Computed values

We ran r²SCAN on monoclinic BaAuInO₄ [No. 15] and found that its volumetric mass density is 7.85 g/cc, its decomposition energy (negative if stable) is 63 meV atom⁻¹ and its crystal binding energy relative to isolated atoms is 4.38 eV/atom.

When monoclinic Sc₂GaO₄ [No. 15] is calculated with r²SCAN, the volumetric mass density is 4.01 g/cc, the decomposition energy (negative if stable) is 106 meV atom⁻¹ and the crystal binding energy relative to isolated atoms is 6.33 eV/atom.

When triclinic ZrC₂O₅ [No. 2] is calculated with r²SCAN+rVV10, the volumetric mass density is 3.21 g/cc, the decomposition energy (negative if stable) is 88 meV atom⁻¹, the crystal binding energy relative to isolated atoms is 6.57 eV/atom and the total DOS at the Fermi energy is 0.01 per eV per atom.

When cubic LiVCoGe [No. 216] is calculated with r²SCAN, the volumetric mass density is 6.65 g/cc, the decomposition energy (negative if stable) is 145 meV atom⁻¹, the crystal binding energy relative to isolated atoms is 3.91 eV/atom and the total DOS at the Fermi energy is 0.79 per eV per atom.

We ran r²SCAN on tetragonal Mn₃CuAl₂Ge₂ [No. 115] and found that its volumetric mass density is 6.48 g/cc, its decomposition energy (negative if stable) is 78 meV atom⁻¹, its crystal binding energy relative to isolated atoms is 3.71 eV/atom and its total DOS at the Fermi energy is 0.28 per eV per atom.

We ran r²SCAN on monoclinic SiO₂ [No. 12] (no spin) and found that its volumetric mass density is 2.10 g/cc and its crystal binding energy relative to isolated atoms is 6.43 eV/atom. As measured, SiO2 (hexagonal) has a density of 2.65 g/cm³ (298 K). As measured, SiO2 (phase not stated) has a cohesive energy of 1857 kJ/mol (atomisation enthalpy).

We ran r²SCAN on NaCoC [Cmce] and found that its volumetric mass density is 3.70 g/cc, its crystal binding energy relative to isolated atoms is 4.15 eV/atom and its total DOS at the Fermi energy is 0.184 per eV per atom.

When tetragonal VTlH [No. 129] is calculated with r²SCAN, the volumetric mass density is 9.23 g/cc, the decomposition energy (negative if stable) is 60 meV atom⁻¹, the crystal binding energy relative to isolated atoms is 3.16 eV/atom and the total DOS at the Fermi energy is 0.27 per eV per atom.

We ran r²SCAN on cubic Hf₂MnIr [No. 225] and found that its volumetric mass density is 15.22 g/cc, its crystal binding energy relative to isolated atoms is 6.38 eV/atom and its total DOS at the Fermi energy is 0.14 per eV per atom.

When monoclinic LaSc₃Si₃ [No. 14] is calculated with r²SCAN, the volumetric mass density is 4.02 g/cc, the decomposition energy (negative if stable) is 37 meV atom⁻¹, the crystal binding energy relative to isolated atoms is 5.08 eV/atom and the total DOS at the Fermi energy is 0.82 per eV per atom.

We ran r²SCAN on tetragonal MoTc₂ [No. 139] (no spin) and found that its volumetric mass density is 10.88 g/cc, its crystal binding energy relative to isolated atoms is 5.93 eV/atom and its total DOS at the Fermi energy is 1.034 per eV per atom.

When Al2TiS4 [Pnma] is calculated with r²SCAN+rVV10, the volumetric mass density is 2.96 g/cc, the decomposition energy (negative if stable) is 88 meV atom⁻¹ and the crystal binding energy relative to isolated atoms is 4.83 eV/atom.